Q: What does r2SCAN+rVV10 give for the (100) surface of SO2Cl2 [Fdd2]?
A: The ionization potential (IP) is 8.49 eV.

Task: estimate the r2SCAN+rVV10 result for pyrochlore Sc2Si2O7(1 1 0) [Fd-3m, No. 227].
Answer: ionization potential (IP) 6.40 eV

Task: estimate the r2SCAN result for orthorhombic Bi2TiO5(3 1 0) [Cmc2_1, No. 36].
Answer: ionization potential (IP) 7.01 eV

Task: estimate the r2SCAN result for the (20-1) surface of Mg2AlF7 [C2/m].
Answer: ionization potential (IP) 9.47 eV

Q: What does r2SCAN give for orthorhombic CoSbTe(0 1 0) [Pca2_1, No. 29] (treated as non-magnetic)?
A: The ionization potential (IP) is 4.97 eV.

Task: estimate the r2SCAN result for monoclinic La2ScAlO6(1 1 -2) [P2_1/c, No. 14].
Answer: ionization potential (IP) 6.11 eV

Task: estimate the r2SCAN result for tetragonal PbSn2O6(1 1 0) [P4_2/mnm, No. 136].
Answer: ionization potential (IP) 7.55 eV

Task: estimate the r2SCAN result for triclinic Mg2TiO3(-2 1 3) [P-1, No. 2].
Answer: ionization potential (IP) 2.10 eV

Q: What does r2SCAN+rVV10 give for tetragonal Hf2Co2SnTe(1 1 2) [P-4m2, No. 115] (treated as non-magnetic)?
A: The ionization potential (IP) is 4.15 eV.

Task: estimate the r2SCAN result for hexagonal MnS(11-20) [P6_3/mmc, No. 194].
Answer: ionization potential (IP) 5.54 eV

Task: estimate the r2SCAN+rVV10 result for the (11-20) surface of SnGe4Se5 [R3m].
Answer: ionization potential (IP) 5.03 eV

Task: estimate the r2SCAN result for rhombohedral ScIr(BO3)2(10-14) [R-3, No. 148].
Answer: ionization potential (IP) 5.53 eV

Q: What does r2SCAN give for monoclinic VO2(1 1 -1) [P2_1/c, No. 14]?
A: The ionization potential (IP) is 5.54 eV.

Q: What does r2SCAN give for monoclinic SrFe2O4(1 0 0) [P2_1/c, No. 14]?
A: The ionization potential (IP) is 4.06 eV.

Task: estimate the r2SCAN result for orthorhombic YBiO2Se(1 1 0) [Cmcm, No. 63].
Answer: ionization potential (IP) 4.91 eV

Q: What does r2SCAN give for stannite Cu2CdSiTe4(0 0 1)?
A: The ionization potential (IP) is 4.79 eV.

Q: What does r2SCAN give for tetragonal RuSb2O6(2 1 1) [P4_2/mnm, No. 136]?
A: The ionization potential (IP) is 5.42 eV.

Q: What does r2SCAN give for tetragonal La3Ti2Ge4N11(1 1 0) [P4bm, No. 100]?
A: The ionization potential (IP) is 3.47 eV.

Q: What does r2SCAN+rVV10 give for hexagonal Ba3Sr3Ag4Te14(10-12) [P6_3/m, No. 176]?
A: The ionization potential (IP) is 4.63 eV.

Q: What does r2SCAN give for orthorhombic GaSe(1 1 0) [Pnnm, No. 58]?
A: The ionization potential (IP) is 6.12 eV.
Measurements on GaSe (phase not stated) find an ionisation energy of 5.4 eV.

Q: What does r2SCAN+rVV10 give for the (001) surface of Cd2Se3S [P21]?
A: The ionization potential (IP) is 5.15 eV.

Q: What does r2SCAN+rVV10 give for monoclinic RbSbS2(0 0 1) [C2/c, No. 15]?
A: The ionization potential (IP) is 4.82 eV.

Q: What does r2SCAN give for monoclinic SrMo2O7(0 0 1) [P2_1/c, No. 14]?
A: The ionization potential (IP) is 7.86 eV.

Task: estimate the r2SCAN result for the (100) surface of GaSbO4 [Cmmm].
Answer: ionization potential (IP) 8.11 eV